Calculated properties

formula	symmetry	system	functional	root-mean-square displacement of Ge along one axis at 298 K by r2SCAN with dispersion forces [Å]
Hf3ZrBe2Ge2Te2	P-6m2	element: Ge	r²SCAN+rVV10, harmonic	0.061
Zr2BeGeTe	P-6m2	element: Ge	r²SCAN+rVV10, harmonic	0.065
Hf4Be2GeSiTe2	Pmm2	element: Ge	r²SCAN+rVV10, harmonic	0.061